Computed values

When the recoil ejection of O from the surface of bare Cu2O(111) (kick along the outward normal to the O atom, which has 4 O-Cu bonds to the surface and lies 1.14 Å below the highest atom, 1.24 nm² cell at 0 K) is calculated with r²SCAN molecular dynamics (remark: not checked against measurements), the estimated outward kinetic energy of the ejected O atom after a recoil of 7.456 eV is 0.10 eV and the estimated outward kinetic energy of the ejected O atom after a recoil of 9.7 eV is 2.65 eV.